Task: estimate the r2SCAN with HSE06 band edges result for the point defect Zr(i) in La4Zr3O12 (lanthanum zirconium oxide) (P1) (Δμ at the growth limit of lowest defect ΔHf).
Answer: formation energy E_f of the defect with charge -2 for a Fermi level at the top of the valence band 12.60 eV

Q: What does r2SCAN with HSE06 band edges give for the point defect Vac(Sr) in Ag2SrBaTe2F2 (P4mm) (Δμ at the growth limit of lowest defect ΔHf) (remark: further charges may be stable)?
A: The formation energy E_f of the defect with charge -2 for a Fermi level at the top of the valence band is 2.15 eV.

Q: What does r2SCAN with HSE06 band edges give for the point defect Ba(Rb) in Rb2ThF6 (rubidium thorium fluoride) (P-62m) (Δμ at the growth limit of lowest defect ΔHf) (remark: further charges may be stable)?
A: The formation energy E_f of the defect with charge +1 for a Fermi level at the top of the valence band is -7.05 eV and the formation energy E_f of the defect with charge 0 for a Fermi level at the top of the valence band is -0.04 eV.

Q: What does r2SCAN with HSE06 band edges give for the point defect Li(Ca) in CaGeB2O6 (R-3) (Δμ at the growth limit of lowest defect ΔHf) (remark: further charges may be stable)?
A: The formation energy E_f of the defect with charge +1 for a Fermi level at the top of the valence band is 2.96 eV, the formation energy E_f of the defect with charge 0 for a Fermi level at the top of the valence band is 2.23 eV and the formation energy E_f of the defect with charge -1 for a Fermi level at the top of the valence band is 3.89 eV.

Task: estimate the r2SCAN with HSE06 band edges result for the point defect Vac(O) in Ba2Hf3O8 (barium hafnium oxide) (C2/m) (8j position, fractional coordinates 0.09, 0.22, 0.89, at the defect's most favourable allowed chemical potentials).
Answer: formation energy E_f of the defect with charge +2 for a Fermi level at the top of the valence band -6.50 eV, formation energy E_f of the defect with charge +1 for a Fermi level at the top of the valence band -3.13 eV, formation energy E_f of the defect with charge 0 for a Fermi level at the top of the valence band 1.29 eV, formation energy E_f of the defect with charge -1 for a Fermi level at the top of the valence band 6.71 eV and formation energy E_f of the defect with charge -2 for a Fermi level at the top of the valence band 12.47 eV

Q: What does r2SCAN with HSE06 band edges give for the point defect N(S) in ZnMgSeS (R3m) (Δμ at the growth limit of lowest defect ΔHf) (remark: further charges may be stable)?
A: The formation energy E_f of the defect with charge +1 for a Fermi level at the top of the valence band is 3.18 eV, the formation energy E_f of the defect with charge 0 for a Fermi level at the top of the valence band is 2.31 eV and the formation energy E_f of the defect with charge -1 for a Fermi level at the top of the valence band is 2.86 eV.

Q: What does r2SCAN+rVV10 with HSE06 band edges give for the point defect Al(Si) in CdCuAgSiTe4 (I-4) (Δμ at the growth limit of lowest defect ΔHf)?
A: The formation energy E_f of the defect with charge 0 for a Fermi level at the top of the valence band is 0.68 eV and the formation energy E_f of the defect with charge -1 for a Fermi level at the top of the valence band is 0.71 eV.

Q: What does r2SCAN with HSE06 band edges give for the point defect S(i) in zinc-blende CdS (F-43m) (Δμ at the growth limit of lowest defect ΔHf)?
A: The formation energy E_f of the defect with charge +3 for a Fermi level at the top of the valence band is 1.12 eV, the formation energy E_f of the defect with charge +2 for a Fermi level at the top of the valence band is 0.73 eV, the formation energy E_f of the defect with charge +1 for a Fermi level at the top of the valence band is 0.94 eV and the formation energy E_f of the defect with charge 0 for a Fermi level at the top of the valence band is 1.61 eV.

Q: What does r2SCAN with HSE06 band edges give for the point defect H(i) in HfCu2Te2Se (C2/m) (Δμ at the growth limit of lowest defect ΔHf)?
A: The formation energy E_f of the defect with charge +1 for a Fermi level at the top of the valence band is 1.75 eV, the formation energy E_f of the defect with charge 0 for a Fermi level at the top of the valence band is 1.94 eV and the formation energy E_f of the defect with charge -1 for a Fermi level at the top of the valence band is 2.32 eV.

Q: What does r2SCAN+rVV10 with HSE06 band edges give for the point defect As(Sb) in Ga4SbAs3 (P-43m) (Δμ at the growth limit of lowest defect ΔHf) (remark: Its formation energy is below zero at every Fermi level, so either the crystal takes up this defect in bulk, or a competing phase that would limit it isn't listed)?
A: The formation energy E_f of the defect with charge 0 for a Fermi level at the top of the valence band is -0.19 eV.

Q: What does r2SCAN with HSE06 band edges give for the point defect F(O) in In6WO12 (indium tungsten oxide) (R-3) (18f site at (0.02, 0.18, 0.88), most favorable growth conditions for the defect) (remark: further charges may be stable)?
A: The formation energy E_f of the defect with charge +1 for a Fermi level at the top of the valence band is -3.03 eV and the formation energy E_f of the defect with charge 0 for a Fermi level at the top of the valence band is 0.47 eV.

Task: estimate the r2SCAN with HSE06 band edges result for the point defect Al(Zr) in orthorhombic ZrCaO3 (Pnma) (Δμ at the growth limit of lowest defect ΔHf) (remark: further charges may be stable).
Answer: formation energy E_f of the defect with charge +3 for a Fermi level at the top of the valence band -1.20 eV, formation energy E_f of the defect with charge +2 for a Fermi level at the top of the valence band -0.08 eV, formation energy E_f of the defect with charge +1 for a Fermi level at the top of the valence band 0.89 eV, formation energy E_f of the defect with charge 0 for a Fermi level at the top of the valence band 1.86 eV and formation energy E_f of the defect with charge -1 for a Fermi level at the top of the valence band 3.10 eV

Task: estimate the r2SCAN with HSE06 band edges result for the point defect Ce(Si) in zinc-blende GeSi (F-43m) (Δμ at the growth limit of lowest defect ΔHf).
Answer: formation energy E_f of the defect with charge +2 for a Fermi level at the top of the valence band 3.75 eV, formation energy E_f of the defect with charge +1 for a Fermi level at the top of the valence band 3.27 eV, formation energy E_f of the defect with charge 0 for a Fermi level at the top of the valence band 3.88 eV, formation energy E_f of the defect with charge -1 for a Fermi level at the top of the valence band 4.54 eV, formation energy E_f of the defect with charge -2 for a Fermi level at the top of the valence band 5.92 eV and formation energy E_f of the defect with charge -3 for a Fermi level at the top of the valence band 7.60 eV

Q: What does r2SCAN with HSE06 band edges give for Zr on La's site in Li5La5Si4N12 (P-4b2) (site 2d at 0 0.5 0.5, in the growth that favours it most) (remark: further charges may be stable)?
A: The formation energy E_f of the defect with charge +1 for a Fermi level at the top of the valence band is -1.00 eV, the formation energy E_f of the defect with charge 0 for a Fermi level at the top of the valence band is 2.21 eV and the formation energy E_f of the defect with charge -1 for a Fermi level at the top of the valence band is 5.79 eV.

Task: estimate the r2SCAN with HSE06 band edges result for the point defect Se(O) in Bi2Sr2O2Se3 (C2/m) (Δμ at the growth limit of lowest defect ΔHf) (remark: further charges may be stable).
Answer: formation energy E_f of the defect with charge +2 for a Fermi level at the top of the valence band 2.29 eV, formation energy E_f of the defect with charge +1 for a Fermi level at the top of the valence band 1.78 eV, formation energy E_f of the defect with charge 0 for a Fermi level at the top of the valence band 1.83 eV and formation energy E_f of the defect with charge -2 for a Fermi level at the top of the valence band 4.81 eV

Q: What does r2SCAN+rVV10 with HSE06 band edges give for the point defect S(i) in orthorhombic Sb2S3 (Δμ at the growth limit of lowest defect ΔHf) (remark: further charges may be stable)?
A: The formation energy E_f of the defect with charge +4 for a Fermi level at the top of the valence band is -1.18 eV, the formation energy E_f of the defect with charge +3 for a Fermi level at the top of the valence band is -0.55 eV, the formation energy E_f of the defect with charge +2 for a Fermi level at the top of the valence band is -0.14 eV, the formation energy E_f of the defect with charge +1 for a Fermi level at the top of the valence band is 0.81 eV, the formation energy E_f of the defect with charge 0 for a Fermi level at the top of the valence band is 0.99 eV and the formation energy E_f of the defect with charge -2 for a Fermi level at the top of the valence band is 3.38 eV.

Task: estimate the r2SCAN with HSE06 band edges result for the point defect Vac(Br) in BiSrO2Br (Cmcm) (Δμ at the growth limit of lowest defect ΔHf) (remark: further charges may be stable).
Answer: formation energy E_f of the defect with charge +1 for a Fermi level at the top of the valence band -1.41 eV, formation energy E_f of the defect with charge 0 for a Fermi level at the top of the valence band 1.79 eV and formation energy E_f of the defect with charge -1 for a Fermi level at the top of the valence band 5.61 eV

Task: estimate the r2SCAN+rVV10 with HSE06 band edges result for Zn on Mg's site in MgCdZn2Se4 (I-42m) (in the growth that favours it most).
Answer: formation energy E_f of the defect with charge +2 for a Fermi level at the top of the valence band 0.73 eV and formation energy E_f of the defect with charge 0 for a Fermi level at the top of the valence band -0.06 eV

Q: What does r2SCAN with HSE06 band edges give for the point defect Li(Ca) in In2Ca3Si3O12 garnet (Δμ at the growth limit of lowest defect ΔHf) (remark: further charges may be stable)?
A: The formation energy E_f of the defect with charge +1 for a Fermi level at the top of the valence band is 2.72 eV, the formation energy E_f of the defect with charge 0 for a Fermi level at the top of the valence band is 1.86 eV and the formation energy E_f of the defect with charge -1 for a Fermi level at the top of the valence band is 3.56 eV.

Q: What does r2SCAN+rVV10 with HSE06 band edges give for the point defect S(Cd) in HgCd3S4 (mercury cadmium sulfide) (P-43m) (Δμ at the growth limit of lowest defect ΔHf) (remark: further charges may be stable)?
A: The formation energy E_f of the defect with charge +4 for a Fermi level at the top of the valence band is 1.81 eV, the formation energy E_f of the defect with charge +3 for a Fermi level at the top of the valence band is 1.22 eV, the formation energy E_f of the defect with charge +2 for a Fermi level at the top of the valence band is 1.02 eV, the formation energy E_f of the defect with charge +1 for a Fermi level at the top of the valence band is 1.21 eV, the formation energy E_f of the defect with charge 0 for a Fermi level at the top of the valence band is 1.99 eV and the formation energy E_f of the defect with charge -1 for a Fermi level at the top of the valence band is 3.50 eV.

Task: estimate the r2SCAN+rVV10 with HSE06 band edges result for the point defect Cd(Mg) in MgCdSe2 (magnesium cadmium selenide) (R3m) (Δμ at the growth limit of lowest defect ΔHf).
Answer: formation energy E_f of the defect with charge 0 for a Fermi level at the top of the valence band -0.03 eV

Task: estimate the r2SCAN with HSE06 band edges result for Ga vacancy in Cu3In2GaSe6 (C2) (in the growth that favours it most).
Answer: formation energy E_f of the defect with charge -1 for a Fermi level at the top of the valence band 2.55 eV, formation energy E_f of the defect with charge -2 for a Fermi level at the top of the valence band 2.89 eV and formation energy E_f of the defect with charge -3 for a Fermi level at the top of the valence band 3.49 eV

Q: What does r2SCAN with HSE06 band edges give for the point defect Co(Mg) in MgSr2BaSi2O8 (P-3m1) (Δμ at the growth limit of lowest defect ΔHf) (remark: further charges may be stable)?
A: The formation energy E_f of the defect with charge +1 for a Fermi level at the top of the valence band is -1.28 eV, the formation energy E_f of the defect with charge 0 for a Fermi level at the top of the valence band is 0.31 eV and the formation energy E_f of the defect with charge -1 for a Fermi level at the top of the valence band is 4.89 eV.

Q: What does r2SCAN with HSE06 band edges give for Yb on Na's site in NaGaO2 (Pna21) (in the growth that favours it most) (remark: further charges may be stable)?
A: The formation energy E_f of the defect with charge +2 for a Fermi level at the top of the valence band is -5.33 eV and the formation energy E_f of the defect with charge +1 for a Fermi level at the top of the valence band is -2.84 eV.

Task: estimate the r2SCAN with HSE06 band edges result for the point defect Mg(Al) in CuMg2AlSe4 (copper magnesium aluminum selenide) (I-42m) (Δμ at the growth limit of lowest defect ΔHf) (remark: further charges may be stable).
Answer: formation energy E_f of the defect with charge 0 for a Fermi level at the top of the valence band 0.94 eV and formation energy E_f of the defect with charge -1 for a Fermi level at the top of the valence band 1.57 eV

Q: What does r2SCAN with HSE06 band edges give for the point defect Al(Zn) in HgZnS2 (mercury zinc sulfide) (Pmn21) (Δμ at the growth limit of lowest defect ΔHf)?
A: The formation energy E_f of the defect with charge +1 for a Fermi level at the top of the valence band is -0.87 eV and the formation energy E_f of the defect with charge 0 for a Fermi level at the top of the valence band is 0.61 eV.

Task: estimate the r2SCAN+rVV10 with HSE06 band edges result for the point defect Al(Sb) in Sb2Te3 (C2/m) (most favourable growth environment for this defect, position 4i, (x, y, z) = (0.24, 0, 0.68)) (remark: further charges may be stable).
Answer: formation energy E_f of the defect with charge 0 for a Fermi level at the top of the valence band 0.43 eV and formation energy E_f of the defect with charge -2 for a Fermi level at the top of the valence band 0.73 eV

Task: estimate the r2SCAN with HSE06 band edges result for interstitial H in MgTa2O6 (P42/mnm) (in the growth that favours it most).
Answer: formation energy E_f of the defect with charge +1 for a Fermi level at the top of the valence band -2.01 eV and formation energy E_f of the defect with charge -1 for a Fermi level at the top of the valence band 6.29 eV

Q: What does r2SCAN with HSE06 band edges give for the point defect Vac(Y) in YMgInS4 (yttrium magnesium indium sulfide) (Imma) (Δμ at the growth limit of lowest defect ΔHf) (remark: further charges may be stable)?
A: The formation energy E_f of the defect with charge +3 for a Fermi level at the top of the valence band is 0.90 eV, the formation energy E_f of the defect with charge +2 for a Fermi level at the top of the valence band is 1.39 eV, the formation energy E_f of the defect with charge +1 for a Fermi level at the top of the valence band is 1.62 eV, the formation energy E_f of the defect with charge 0 for a Fermi level at the top of the valence band is 3.02 eV, the formation energy E_f of the defect with charge -1 for a Fermi level at the top of the valence band is 3.80 eV and the formation energy E_f of the defect with charge -3 for a Fermi level at the top of the valence band is 7.33 eV.

Q: What does r2SCAN+rVV10 with HSE06 band edges give for the point defect Br(Se) in Ba5Se4S (Immm) (4j position, fractional coordinates 0.5, 0, 0.3, at the defect's most favourable allowed chemical potentials)?
A: The formation energy E_f of the defect with charge +1 for a Fermi level at the top of the valence band is -2.65 eV and the formation energy E_f of the defect with charge 0 for a Fermi level at the top of the valence band is 0.15 eV.

Task: estimate the r2SCAN with HSE06 band edges result for the point defect Cl(O) in clinoenstatite (MgSiO3) (4e site at (0.13, 0.02, 0.74), most favorable growth conditions for the defect).
Answer: formation energy E_f of the defect with charge +1 for a Fermi level at the top of the valence band -1.31 eV, formation energy E_f of the defect with charge 0 for a Fermi level at the top of the valence band 4.04 eV and formation energy E_f of the defect with charge -1 for a Fermi level at the top of the valence band 9.47 eV

Task: estimate the r2SCAN+rVV10 with HSE06 band edges result for the point defect Vac(Ga) in zinc-blende GaSb (Δμ at the growth limit of lowest defect ΔHf) (remark: further charges may be stable).
Answer: formation energy E_f of the defect with charge +1 for a Fermi level at the top of the valence band 2.48 eV, formation energy E_f of the defect with charge -2 for a Fermi level at the top of the valence band 2.72 eV and formation energy E_f of the defect with charge -3 for a Fermi level at the top of the valence band 2.86 eV